Computed values

r2SCAN+rVV10 run on amorphous Al₂O₃ with 7.2 OH/nm², reaction O-H* + MoO2Cl2 → O-MoO2Cl* + HCl at a full inhibitor layer of dichlorodimethylsilane (bound by SiMe2Cl2 + H* → SiC2H6Cl* + HCl; 3.6 per nm²), less one molecule per cell,, A = 1.11 nm² per cell (remark: not checked against measurements; one patch of a glass that a learned potential made; the slab has a lower form) finished: energy of the transition state with respect to the separated reactants = 0.65 eV, activation barrier relative to the adsorbed state = 1.30 eV, final-state energy with products adsorbed, relative to reactants at infinite separation = 0.35 eV, overall reaction energy, separated reactants to separated products = 0.11 eV
ωB97M-V//r2SCAN+rVV10 run on SiOCH model surface of methylated a-SiO₂ (2.8 Si-CH₃/nm², 1.4 OH/nm²), reaction O-H* + Ru(cymene)(chd) → O-Ru(cymene)(chd·H)* (Ru(cymene)(chd) = (1,3-cyclohexadiene)(p-cymene)ruthenium) at a full inhibitor layer of bis(dimethylamino)dimethylsilane (bound by SiMe2(NMe2)2 + H* → SiC4H12N* + C2H7N; 0.7 per nm²), A = 1.45 nm² per cell (remark: not checked against measurements; from a constrained structure, not a true saddle; one patch of a glass that a learned potential made; the slab may have a lower form) finished: energy of the transition state with respect to the separated reactants = 1.04 eV, activation barrier relative to the adsorbed state = 2.03 eV, transition-state destabilization by the inhibitor (positive if raised), inhibited minus uninhibited surface at their respective best sites = 1.14 eV
optB88-vdW//r2SCAN+rVV10 run on bare (110) face of tungsten, reaction Mo(PhEt)2 → C16H19Mo* + H* (by C-H scission; Mo(PhEt)2 = bis(ethylbenzene)molybdenum) at a full inhibitor layer of acetic acid (bound by AcOH → C2H3O2* + ½ H2; 7.4 per nm²), A = 1.48 nm² per cell (remark: not checked against measurements; a structure isn't fully relaxed; from a constrained structure, not a true saddle; the inhibitors move aside, over an unknown barrier) finished: energy of the transition state with respect to the separated reactants = 4.41 eV, activation barrier relative to the adsorbed state = 5.34 eV, transition-state destabilization by the inhibitor (positive if raised), inhibited minus uninhibited surface at their respective best sites = 7.30 eV
r2SCAN+rVV10 run on bare Cu(111), reaction Ta(NMe2)5 → Ta(NMe2)4* + NMe2* (Ta(NMe2)5 = pentakis(dimethylamido)tantalum) at a full inhibitor layer of acetic acid (bound by AcOH → C2H3O2* + ½ H2; 6.7 per nm²), 1.48 nm² cell (remark: not checked against measurements; a surface atom is drawn up, over an unknown barrier; from a constrained structure, not a true saddle; the inhibitors move aside, over an unknown barrier) finished: energy of the transition state with respect to the separated reactants = 2.13 eV, activation barrier relative to the adsorbed state = 2.73 eV, transition-state destabilization by the inhibitor (positive if raised), inhibited minus uninhibited surface at their respective best sites = 2.23 eV
r2SCAN+rVV10 run on TiO₂ (amorphous), reaction Ti-O + NH3 → Ti-NH2 + H-O of one molecule with one Ti-O bond, minimum over the sampled bonds of this type (remark: barely checked against measurements; a learned potential made the glass; probably about 0.2 eV too low, to judge by coupled cluster on molecules; the search is unsure in glasses with a metal; the attacked bond doesn't fully break) finished: saddle-point energy (isolated molecule + pristine glass taken as zero) = 0.48 eV
optB88-vdW//r2SCAN+rVV10 run on clean TiN(100) surface, reaction Mo(cht)(CO)3 → C10H7MoO3* + H* (by C-H scission, on the surface's metal atoms; Mo(cht)(CO)3 = tricarbonyl(cycloheptatriene)molybdenum), A = 1.16 nm² per cell (remark: r2SCAN+rVV10 missed its lab check on barriers) finished: energy of the transition state with respect to the separated reactants = -0.45 eV
r2SCAN+rVV10 run on borophosphosilicate glass (Si₂₈B₆P₄O₇₅, B:P:Si = 3:2:14), reaction P=O + H2O → P(OH)-OH of one molecule with one P=O bond, at one 1.45 Å double bond between the attacked P (bonded to 4 O) and O (bonded to 1 P), selected for its low transition state (remark: barely checked against measurements; the glass is a bond-switching model; other bonds change too; probably about 0.2 eV too low, to judge by coupled cluster on molecules; the highest of 2 saddles; a higher saddle may lie on the way) finished: saddle-point energy (isolated molecule + pristine glass taken as zero) = 0.59 eV
optB88-vdW//r2SCAN+rVV10 run on amorphous HfO₂ with 6.7 OH/nm², reaction O-H* + Ru(tmm)(CO)3 → O-Ru(CO)3(tmm·H)* (Ru(tmm)(CO)3 = tricarbonyl(trimethylenemethane)ruthenium) at a full inhibitor layer of bis(dimethylamino)dimethylsilane (bound by SiMe2(NMe2)2 + H* → SiC4H12N* + C2H7N; 1.7 per nm²), less one molecule per cell,, A = 1.19 nm² per cell (remark: not checked against measurements; one patch of a glass that a learned potential made) finished: energy of the transition state with respect to the separated reactants = 0.52 eV, activation barrier relative to the adsorbed state = 1.57 eV, transition-state destabilization by the inhibitor (positive if raised), inhibited minus uninhibited surface at their respective best sites = 0.27 eV, final-state energy with products adsorbed, relative to reactants at infinite separation = -0.63 eV
optB88-vdW//r2SCAN+rVV10 run on amorphous Si₂N₂O (1.7 NH₂/nm², 3.4 OH/nm², 3.4 NH/nm²), reaction N-H* + HfCl4 → N-HfCl3* + HCl, A = 1.18 nm² per cell (remark: r2SCAN+rVV10 missed its lab check on barriers; a lower path may exist; its edge-sharing tetrahedra may be unusually reactive; one patch of a glass that a learned potential made; the slab has a lower form) finished: energy of the transition state with respect to the separated reactants = -0.24 eV
r2SCAN+rVV10 run on amorphous SiCN:H dielectric whose H atomic fraction is 39% (represented by Si₃₆N₂₂C₂₈H₅₄), reaction Si-C + HF → Si-F + H-C of one molecule with one Si-C bond, for a single 1.89 Å bond selected for a low-lying final state, target Si attached to 1 H, 1 N and 2 C, leaving C to 1 H and 3 Si at 90°, 110° and 146° to the bond (remark: barely checked against measurements; the glass is a bond-switching model; probably about 0.2 eV too low, to judge by coupled cluster on molecules) finished: saddle-point energy (isolated molecule + pristine glass taken as zero) = 0.61 eV, energy barrier relative to the most stable pre-reaction complex at the bond = 0.99 eV
rev-vdW-DF2//r2SCAN+rVV10 run on bare (0001) face of ruthenium, reaction [C6H17N2Si]* + HfCp2Cl2 → Cl* + [C6H17N2Si]Hf(C5H5)2Cl* (HfCp2Cl2 = dichlorobis(cyclopentadienyl)hafnium) at a full inhibitor layer of bis(dimethylamino)dimethylsilane (bound by SiMe2(NMe2)2 → SiC6H17N2* + ½ H2; 1.9 per nm²), A = 1.57 nm² per cell (remark: not checked against measurements; from a constrained structure, not a true saddle; the true top may be higher) finished: energy of the transition state with respect to the separated reactants = 1.50 eV, activation barrier relative to the adsorbed state = 2.07 eV
optB88-vdW//r2SCAN+rVV10 run on bare (0001) face of cobalt, reaction [C5H14NSi]* + CoCp2 → C5H5* + [C5H14NSi]Co(C5H5)* (CoCp2 = bis(cyclopentadienyl)cobalt) at a full inhibitor layer of (dimethylamino)trimethylsilane (bound by SiMe3(NMe2) → SiC5H14N* + ½ H2; 2.0 per nm²), A = 1.47 nm² per cell (remark: not checked against measurements; from a constrained structure, not a true saddle) finished: energy of the transition state with respect to the separated reactants = 1.79 eV
HSE06-D3(BJ)//r2SCAN+rVV10 run on amorphous Si3N4 with 4.3 NH2 and 4.3 NH per nm², reaction NH2* + aniline → NHPh* + NH3, 1.16 nm² cell (remark: r2SCAN+rVV10 missed its lab check on barriers; its edge-sharing tetrahedra may be unusually reactive; one patch of a glass that a learned potential made; the slab has a lower form) finished: energy of the transition state with respect to the separated reactants = 0.85 eV
rev-vdW-DF2//r2SCAN+rVV10 run on clean (001) surface of C54-TiSi₂, reaction Si(nPr)(OMe)3 → C6H15O3Si* + H* (by C-H scission; Si(nPr)(OMe)3 = trimethoxy(propyl)silane), A = 1.57 nm² per cell (remark: r2SCAN+rVV10 missed its lab check on barriers; the slab has a lower form) finished: energy of the transition state with respect to the separated reactants = -0.98 eV
r2SCAN+rVV10 run on amorphous InGaZnO₄ with 6.9 OH/nm², reaction HfCl4 → HfCl3* + Cl* at a full inhibitor layer of aniline (bound by aniline + OH* → C6H6N* + H2O; 4.3 per nm²), A = 1.16 nm² per cell (remark: not checked against measurements; an unconfirmed saddle; one patch of a glass that a learned potential made; the slab has a lower form) finished: energy of the transition state with respect to the separated reactants = 1.00 eV, activation barrier relative to the adsorbed state = 1.57 eV, transition-state destabilization by the inhibitor (positive if raised), inhibited minus uninhibited surface at their respective best sites = 2.85 eV
r2SCAN on r2SCAN+rVV10 geometries run on H-containing amorphous SiOCN (11 at.% H, simulated as Si₄₀O₄₀N₁₈C₁₀H₁₄), reaction Si-N + H2O → Si-OH + H-N of one molecule with one Si-N bond, cleavage of one typical 1.72 Å bond between the attacked Si (bonded to 2 O, 2 N) and N (bonded to 3 Si, at 122° and 127° to the cleaved bond) (remark: barely checked against measurements; the glass is a bond-switching model; probably about 0.2 eV too low, to judge by coupled cluster on molecules; the attacked bond doesn't fully break) finished: saddle-point energy (isolated molecule + pristine glass taken as zero) = 1.51 eV, energy barrier relative to the most stable pre-reaction complex at the bond = 1.67 eV
RPBE//r2SCAN+rVV10 run on hydroxylated wurtzite ZnO(0001) surface with a bridging OH density of 5.6 nm⁻², reaction O-H* + MoO2Cl2 → O-MoO2Cl* + HCl (first ligand exchange), A = 1.08 nm² per surface cell (remark: r2SCAN+rVV10 missed its lab check on barriers; a higher saddle may lie on the way; the polar slab has an unscreened field) finished: E_TS − E(separated reactants) = -0.27 eV, reverse activation energy from the adsorbed products = 0.62 eV
optB88-vdW//r2SCAN+rVV10 run on bare (110) face of molybdenum, reaction Hf(NMe2)4 → C8H23HfN4* + H* (by C-H scission; Hf(NMe2)4 = tetrakis(dimethylamido)hafnium) at a full inhibitor layer of ethanol (bound by EtOH → C2H5O* + ½ H2; 5.9 per nm²), A = 1.54 nm² per cell (remark: not checked against measurements; an unconfirmed saddle) finished: energy of the transition state with respect to the separated reactants = 1.02 eV, activation barrier relative to the adsorbed state = 1.89 eV, transition-state destabilization by the inhibitor (positive if raised), inhibited minus uninhibited surface at their respective best sites = 3.80 eV
r2SCAN+rVV10 run on PSG with a 1:8 P:Si atomic ratio (modeled as Si₃₂P₄O₇₄), reaction P-O + HCl → P-Cl + H-O of one molecule with one P-O bond, for cleavage of one typical 1.57 Å bond between the P under attack (bound to 4 O) and the departing O (bound to 1 P and 1 Si, bond angle 122°) (remark: barely checked against measurements; the glass is a bond-switching model; probably about 0.2 eV too low, to judge by coupled cluster on molecules) finished: saddle-point energy (isolated molecule + pristine glass taken as zero) = 2.14 eV, energy barrier relative to the most stable pre-reaction complex at the bond = 2.61 eV